Calculated properties

tetragonal SrHfO3, Lu-on-Hf substitution, 1 in every 6 substituted by HSEsol -> calculated widest band gap in the vicinity of the Fermi level 4.975 eV, calculated gap between the highest occupied and lowest unoccupied levels 0.000 eV, net μ_spin per cell 1 μB, maximum atom-resolved spin moment 0.263 μB [expt.: undoped SrHfO3 (cubic perovskite, Pm-3m): band gap = 6.1 eV]
MgNd2TiO6 in P2_1/c by rigid-ion Morse (force field) -> wavenumber of the lowest-lying optical phonon at the Brillouin zone centre (negative if imaginary) 72.65 cm^-1